clean Si(001)-2×1 with a single Ge atom immediately beneath the site, reaction SiH4(g) → SiH3* + H* (dissociative adsorption) at the two atoms of one dimer (bare Si and bare Si), 2.36 nm² simulation cell by r²SCAN+rVV10 (remark: this method missed its lab check on barriers) -> activation barrier from the adsorbed state 0.23 eV, apparent activation energy (TS relative to the separated reactants) -0.19 eV, Ea,rev 2.10 eV
α-quartz SiO2(0001) surface with 9.7 geminal OH groups per nm², etch step (*O)2SiF2 + CH3F(g) → (*O)SiF3 + *OCH3 (CH3F breaking the Si-O back bond), lateral cell size: 1.44 nm² by r²SCAN+rVV10 (remark: this method missed its lab check on barriers) -> energy barrier from the adsorbed reactants to the transition state 3.14 eV, E(TS) − E(separated reactants) 2.70 eV, reverse activation energy from an intermediate 1.41 eV
AlN(0001)-(2×2):H with N adatoms, reaction In(CH3)3(g) + H* → In(CH3)2* + CH4(g) (exchange with a surface group; the molecule's C atom bonds to the surface group's H atom, and the rest of the molecule stays on the surface) at a surface N adatom, 1.00 nm² simulation cell by rev-vdW-DF2//r²SCAN+rVV10 (remark: not checked against measurements; a higher saddle may lie on the way) -> activation barrier from the adsorbed state 1.40 eV, apparent activation energy (TS relative to the separated reactants) 0.49 eV, energy barrier of the reverse surface reaction, from adsorbed products 1.47 eV
H-terminated Ge(001)-(2×1), reaction SiH2Cl2(g) + H* → SiH2Cl* + HCl(g) (exchange with a surface group; the two bonds swap partners) at a surface Ge atom, 2.56 nm² simulation cell by rev-vdW-DF2//r²SCAN+rVV10 (remark: not checked against measurements) -> activation barrier from the adsorbed state 1.53 eV, apparent activation energy (TS relative to the separated reactants) 1.27 eV, energy barrier of the reverse surface reaction, from adsorbed products 1.01 eV, overall barrier height, largest energy difference between any state and a later, higher one, counting desorption 1.53 eV
amorphous HfO2 with 6.7 OH/nm², reaction O-H* + Hf(MeCp)2Me(OMe) → O-Hf(MeCp)2(OMe)* + CH4 (Hf(MeCp)2Me(OMe) = methoxo(methyl)bis(methylcyclopentadienyl)hafnium), 1.19 nm² periodic slab model by rev-vdW-DF2//r²SCAN+rVV10 (remark: r2SCAN+rVV10 missed its lab check on barriers; a lower path may exist; one patch of a glass that a learned potential made) -> Ea from the adsorbed state 0.90 eV, apparent barrier (transition state vs. separated reactants) -0.40 eV
β-Si3N4(0001) terminated with 6.0 NH2 and 6.0 NH groups per nm², reaction N-InMe2* + NH3 + NH3 → N-InMe(NH2)* + CH4 + NH3 (co-reactant's ligand exchange; following N-H* + InMe3 → N-InMe2* + CH4; the grafted In is bonded to one N and two NH2 of the surface), 1.50 nm² simulation cell by RPBE//r²SCAN+rVV10 (remark: r2SCAN+rVV10 missed its lab check on barriers) -> activation barrier from the adsorbed state 1.40 eV, apparent activation energy (TS relative to the separated reactants) 1.24 eV, energy barrier of the reverse surface reaction, from adsorbed products 1.86 eV
Si(111), with one H on each top Si atom, etch step (*Si)SiH2F → *SiF + SiH2(g) (SiH2 leaving), 1.15 nm² cell by RPBE//r²SCAN+rVV10 (remark: r2SCAN+rVV10 missed its lab check on barriers; the products lie above the transition state; the saddle covers only part of the step) -> forward activation energy 2.46 eV
bare Ru(0001), reaction [C6H17N2Si]* + MoO2Cl2 → Cl* + [C6H17N2Si]MoO2Cl* at a full inhibitor layer of bis(dimethylamino)dimethylsilane (bound by SiMe2(NMe2)2 → SiC6H17N2* + ½ H2; 1.9 per nm²), 1.57 nm² cell by rev-vdW-DF2//r²SCAN+rVV10 (remark: not checked against measurements; from a constrained structure, not a true saddle; the adsorbed precursor is ionized, so this holds only at about one per cell) -> Ea from the adsorbed state 1.07 eV
clean GaN (11-20) facet, reaction Sc (adatom) + Ga (top layer) → Sc (top layer) + Ga (adatom) (an adatom's exchange into the top layer), 1.14 nm² simulation cell by rev-vdW-DF2//r²SCAN+rVV10 (remark: not checked against measurements) -> reaction barrier starting from an intermediate, E_act 0.07 eV, Ea,rev 1.86 eV
amorphous InGaZnO4 with 6.9 OH/nm², reaction O-AlMe(OiPr)* + H2O → O-Al(OH)(OiPr)* + CH4 (co-reactant's ligand exchange; following O-H* + AlMe2(OiPr) → O-AlMe(OiPr)* + CH4; the grafted Al is bonded to two O of the surface), 1.16 nm² simulation cell by ωB97M-V//r²SCAN+rVV10 (remark: r2SCAN+rVV10 missed its lab check on barriers; one patch of a glass that a learned potential made) -> activation barrier from the adsorbed state 1.43 eV, apparent activation energy (TS relative to the separated reactants) 0.57 eV, energy barrier of the reverse surface reaction, from adsorbed products 2.13 eV
O-precovered W(110) (θ = 0.5 ML, threefold hollows, 2×1 structure), reaction Hf(NEtMe)4 → Hf(NEtMe)3* + NEtMe* (Hf(NEtMe)4 = tetrakis(ethylmethylamido)hafnium), 1.13 nm² periodic slab model by optB88-vdW//r²SCAN+rVV10 (remark: r2SCAN+rVV10 missed its lab check on barriers; crowded by its periodic images) -> Ea from the adsorbed state 0.11 eV, apparent barrier (transition state vs. separated reactants) -2.37 eV
amorphous Al2O3 with 7.2 OH/nm², reaction Hthd → thd* + H* (by O-H scission; Hthd = 2,2,6,6-tetramethyl-3,5-heptanedione (enol)), 2.22 nm² periodic slab model by r²SCAN+rVV10 (remark: this method missed its lab check on barriers; one patch of a glass that a learned potential made; the slab has a lower form) -> Ea from the adsorbed state 0.83 eV, apparent barrier (transition state vs. separated reactants) -0.65 eV
amorphous Ta2O5 with 4.7 OH/nm², reaction aniline → NHPh* + H* (by N-H scission), 1.27 nm² periodic slab model by HSE06-D3(BJ)//r²SCAN+rVV10 (remark: r2SCAN+rVV10 missed its lab check on barriers; one patch of a glass that a learned potential made; the slab has a lower form) -> Ea from the adsorbed state 1.47 eV, apparent barrier (transition state vs. separated reactants) -0.15 eV
amorphous Si42C10O64 cell representing H-free SiOC with 9 at.% C, reaction Si-O + H2O → Si-OH + H-O of one molecule with one Si-O bond, at the bond site of the lowest-energy saddle point identified by r²SCAN+rVV10 (remark: barely checked against measurements; the glass is a bond-switching model; probably about 0.2 eV too low, to judge by coupled cluster on molecules) -> activation energy relative to the molecule's lowest-energy state next to the bond 0.34 eV
clean TiN(100), reaction MoCl5 → MoCl4* + Cl* at a full inhibitor layer of benzotriazole (bound by benzotriazole → C6H4N3* + ½ H2; 5.0 per nm²), 1.78 nm² periodic slab model by rev-vdW-DF2//r²SCAN+rVV10 (remark: not checked against measurements; from a constrained structure, not a true saddle; its electronic state is in doubt; the adsorbed precursor is ionized, so this holds only at about one per cell) -> Ea from the adsorbed state 4.86 eV
amorphous Si44N62H26 (a model of SiN:H at 20 at.% H concentration), reaction Si-H + H2O → Si-OH + H2 of one molecule with one Si-H bond, at the bond site of the lowest-energy saddle point identified by r²SCAN+rVV10 (remark: barely checked against measurements; the glass is a bond-switching model; probably about 0.2 eV too low, to judge by coupled cluster on molecules) -> activation energy relative to the molecule's lowest-energy state next to the bond 0.49 eV
a-HfSiO4, reaction Si-O + H2O → Si-OH + H-O of one molecule with one Si-O bond, representative scissile bond of 1.62 Å, attacked Si center 4-fold coordinated by O, departing O 2-fold by Si with a bond angle of 140° by r²SCAN on r²SCAN+rVV10 geometries (remark: barely checked against measurements; a learned potential made the glass; other bonds change too; probably about 0.2 eV too low, to judge by coupled cluster on molecules; the search is unsure in glasses with a metal; the highest of 2 saddles; includes the molecule's move from another atom, where it may react more easily) -> activation energy relative to the molecule's lowest-energy state next to the bond 2.74 eV
phosphosilicate glass with one P to eight Si (modelled as Si32P4O74), reaction Si-O + H2O → Si-OH + H-O of one molecule with one Si-O bond, at one 1.62 Å bond picked as typical, with the attacked Si bonded to 4 O, and the leaving O to 2 Si at an angle of 137° to the bond by r²SCAN on r²SCAN+rVV10 geometries (remark: barely checked against measurements; the glass is a bond-switching model; probably about 0.2 eV too low, to judge by coupled cluster on molecules) -> activation energy relative to the molecule's lowest-energy state next to the bond 1.87 eV
otherwise H-covered diamond(111), reaction CH3* → CH2* + H* (decomposition of an adsorbed fragment; the group's H moves to a surface C atom that is two bonds from its site) at two neighbouring top atoms (C-CH3 and bare C), computational cell spanning 0.88 nm^2 by RPBE//r²SCAN+rVV10 (remark: r2SCAN+rVV10 missed its lab check on barriers) -> reaction barrier 1.16 eV, Ea,rev 1.05 eV
F-covered monoclinic ZrO2(-111), 18.0 F atoms/nm², ligand transfer F* + Hhfac → hfac* + HF, which hands hfac to a top Zr atom (originally bonded to 5 F and 3 O), in-plane supercell area: 1.33 nm2 by HSE06-D3(BJ)//r²SCAN+rVV10 (remark: r2SCAN+rVV10 missed its lab check on barriers; a lower path may exist; the starting site has a lower form; the surface is metastable, as it has a lower form) -> intrinsic activation energy (relative to the adsorbed reactant) 1.17 eV, energy of the transition state relative to the isolated reactants 0.50 eV, transition-state energy relative to the adsorbed products 0.08 eV